r2SCAN meta-GGA run on In3GaN4 (space group Cm) finished: mean Bader basin volume (In) = 15.1 Å³, mean Bader basin volume (Ga) = 10.3 Å³, mean Bader basin volume (N) = 15.0 Å³
r2SCAN meta-GGA run on Mo5Cr3 (space group Cmmm) finished: mean interband ε2 from 800 to 2500 nm = 41
r2SCAN meta-GGA run on Ta3Mo2 intermetallic (space group #139) finished: reflectance (450 nm) = 53 %, reflectance (550 nm) = 56 %, reflectance (633 nm) = 57 %, reflectance (650 nm) = 56 %
r2SCAN meta-GGA run on AuSc2NpO8 (gold scandium neptunium oxide) (space group #12) finished: mean Bader basin volume (Au) = 16.6 Å³, mean Bader basin volume (Sc) = 8.8 Å³, mean Bader basin volume (Np) = 13.1 Å³, mean Bader basin volume (O) = 13.5 Å³
r2SCAN meta-GGA run on BaLa3Ir (space group C2/m) finished: nearest neighbours (La–Ir) = 2.79 Å, nearest neighbours (Ba–La) = 4.14 Å
r²SCAN+rVV10 run on C8H7NO6 (space group #11) finished: formation energy = -0.60 eV/atom
r2SCAN meta-GGA run on La3Al2Si2 (space group C2/m) finished: computed band gap = 0.00 eV
r2SCAN meta-GGA run on KSb4F13 (space group #82) finished: energy above hull = 0.0 meV/atom, cohesive energy = 3.83 eV/atom, density = 4.42 g/cm³, formation energy with spin-orbit coupling = -2.576 eV/atom; vs lab value: density = 4.32 g/cm³ (measured density)
r²SCAN shifted to the HSE06 gap run on RuOsTe4 (ruthenium osmium telluride) (space group #10) finished: refractive index at 589 nm (along b) = 4.47, refractive index at 589 nm (at 19° from c) = 4.70, refractive index at 589 nm (at 19° from a) = 5.41
r2SCAN meta-GGA run on CsSc3(SeO3)2F6 (space group P-3m1) finished: mean electron effective mass = 1.80 m_e
r²SCAN+SOC run on C12H10Br2O6 (space group P21/c) finished: valence spin splitting = 0.00 meV, valence spin splitting coefficient α = 0.00 eV Å, conduction spin splitting = 0.00 meV, conduction spin splitting coefficient α = 0.00 eV Å
HSE06 hybrid DFT run on C8H6Cl4CuN4 (space group #14) finished: computed least direct gap = 3.36 eV
r²SCAN+rVV10 run on CsErNb6Br18 (cesium erbium niobium bromide) (space group #163) finished: electron mass (in the ab plane) = 15 m_e, electron mass (along c) = 3.7 m_e
r2SCAN meta-GGA run on FePt4CuGa2 intermetallic (space group #123) finished: states at Fermi level with spin-orbit coupling = 0.37 per eV per atom
r²SCAN+rVV10 run on La3N2 (lanthanum nitride) (space group #164) finished: unscreened plasma energy of free electrons = 3.06 eV, least unscreened plasma energy over polarisations = 2.53 eV, lowest plasmon = 11.67 eV, sunlight absorbed by an opaque piece = 56 %, daylight through a 10 nm film = 63 %, width of hyperbolic range = 0.00 eV
r²SCAN+rVV10 run on CdBr (cadmium bromide) (space group #12) finished: volume = 29.2 Å³/atom